Computed values

Calculations on FeMo4CoAl6 (space group Amm2) with hybrid DFT (HSE06) yield a formation energy of 0.08 eV per atom.
With PET-MAD-S 1.6 (machine-learned potential), we obtain for Al2In4N3As3 (space group No. 156) a formation energy of -0.13 eV per atom.
With HSE06+D3(BJ), we obtain for CaClI (space group No. 12) (remark: doubtful: it includes the strain energy of another functional's geometry) a formation energy of -2.39 eV per atom.
Calculations on Au4Pd3Ta2 (space group No. 12) with PET-MAD-S 1.6 (machine-learned potential) yield a formation energy of -0.24 eV per atom.